formula, system, functional, remark, activation barrier from the adsorbed reactant [eV]
dissociation step *CH2C → *CH2 + *C on the (100) facet of Ir, -, rev-vdW-DF2, this method missed its lab check, 1.39
the reaction CH3CH2I* → CH3CHI* + H* on Mo(110) precovered with 4.5 N(CH3)2 per nm², 1.12 nm² cell, r²SCAN+rVV10//rev-vdW-DF2, "the same calculation in rev-vdW-DF2 missed its lab check on clean surfaces' barriers; the program warned about an electronic state; the layer rearranges into a higher form than its reference, and a lower one may exist; a reactant or product has no intact minimum; further bonds break past the saddle", 1.86
RhO(CH2CHCH2)(ads) → RhO(ads) + CH2CHCH2(ads) on Rh(100), -, rev-vdW-DF2, this method missed its lab check, 0.32
reaction Ru(C6H6)(chd)* → Ru(C6H6)* + chd* on Ru(10-15) precovered with 5.9 CO per nm², "1.69 nm² cell, chd: 1,3-cyclohexadiene", r²SCAN+rVV10//rev-vdW-DF2, "the same calculation in rev-vdW-DF2 missed its lab check on clean surfaces' barriers; an adsorbate's ring lies on the surface, and has nearly left its metal; the barrier may be too high, as the path starts above the reactants' lowest state; DFT didn't follow the whole path", 1.65